Calculated properties

Formula, Case, Functional, Remark, Result
"loss of one H atom from adsorbed NH2 to the Al/Ru-terminated RuAl(110) surface, leaving NH* and H*", -, r²SCAN+rVV10//rev-vdW-DF2, not checked against measurements; the slab's lower magnetic state isn't used, reaction energy for separately adsorbed reactants and products -0.70 eV
"diffusion of Sn along the Rh(111)–α-quartz SiO2(0001) coincidence boundary, SiO2 being O-terminated", "commensurate 13:4 interface supercell, rotated 13.9°, SiO2 strained -1.5%/-1.5%", r2SCAN, "this method missed its lab check; an idealized interface; metastable, as the host can rebuild around the defect; may depend on the cell's width", activation energy in the easiest direction minus the bulk value -0.87 eV; activation energy of the triple product sδD_gb minus that of bulk diffusion (easiest direction) -1.79 eV
short-circuited TaC(110)/wurtzite AlN(0001)/TaC(110) capacitor, "8-cation-layer monodomain film, abrupt interfaces, NaCl-type TaC strained to match", LDA on r²SCAN+rVV10 geometries, the same calculation in r2SCAN+rVV10 missed its lab check; an electrode reconstructed; includes any change in the interface's bonding, switching-induced shift of the electron injection barrier (P away from minus toward the electrode) 0.11 eV
4H-SiC, "F-Si pair (F_C–Si_C), global-minimum configuration found for each charge state", HSE06, not checked against measurements, "CTL (+1/0) referenced to the valence band edge, cell volume changed hydrostatically by -1.5% 2.874 eV; CTL (+1/0) referenced to the valence band edge, cell volume changed hydrostatically by +1.5% 2.789 eV; Fermi level above E_V at which the stable charge state changes between +1 and 0, with -2% biaxial strain in the (001) plane 2.533 eV; Fermi level above E_V at which the stable charge state changes between +1 and 0, for the lowest-energy defect orientation at -1% strain under uniaxial stress along [100] 2.760 eV; Fermi level above E_V at which the stable charge state changes between +1 and 0, for the lowest-energy defect orientation at +1% strain under uniaxial stress along [100] 2.853 eV"